Simulation summary

Mo(N(CH3)2)4* → Mo(CH3NCH2)(N(CH3)2)3* + H* on Si-precovered Mo(110) (11.4 Si/nm²), periodic surface cell of 1.75 square nanometres by harmonic transition-state theory on rev-vdW-DF2 (remark: this method missed its lab check on clean surfaces' barriers; may be too fast, as any rise to the separated fragments isn't counted) => log10 of the reactive sticking probability at 300 °C 0.0